DFT results

r2SCAN run on LiNiPO4 in Cmcm, element: Li finished: calculated Eg of the Li-free host = 0.00 eV
r2SCAN+U run on Li2Mn3F8 (lithium manganese fluoride) in P-1, triclinic finished: calculated Eg of the Li-free host = 1.20 eV
r2SCAN+U run on lithium copper vanadate in Imma, orthorhombic, element: Li finished: calculated Eg of the Li-free host = 0.44 eV
r2SCAN+U run on LiCrMo2O8 (lithium chromium molybdenum oxide) in P2, monoclinic, element: Li finished: calculated Eg of the Li-free host = 1.08 eV
r2SCAN+U run on LiNiVF6 (lithium nickel vanadium fluoride) in P42nm, tetragonal, element: Li finished: calculated Eg of the Li-free host = 1.52 eV
r2SCAN+U run on LiVSi2O6 in C2/c, monoclinic, element: Li finished: calculated Eg of the Li-free host = 1.03 eV